DFT results

Task: estimate the PBEsol+DMFT result for Hf3Fe [Cmcm] (+1% biaxial strain in the (001) plane).
Answer: largest persistent d-electron local moment in the paramagnet 0.243 μ_B, maximum equal-time d-shell moment 1.746 μ_B and quasiparticle mass renormalization 1.117

Task: estimate the PBEsol+DMFT result for HgMnH6 [C2/m].
Answer: largest persistent d-electron local moment in the paramagnet 3.328 μ_B and maximum equal-time d-shell moment 3.509 μ_B

Task: estimate the PBEsol+DMFT result for CoFe₇B₄ [Amm2].
Answer: largest persistent d-electron local moment in the paramagnet 1.174 μ_B, maximum equal-time d-shell moment 2.032 μ_B and quasiparticle mass renormalization 2.140

Q: What does PBEsol+DMFT give for CrFe₃Te₄ [P-43m]?
A: The largest persistent d-electron local moment in the paramagnet is 2.154 μ_B and the maximum equal-time d-shell moment is 2.590 μ_B.